Within r2SCAN+U+rVV10, triclinic Fe1 H4 K1 O14 P4 (#2) is found to have a magnetic moment of 0.0 μB per atom.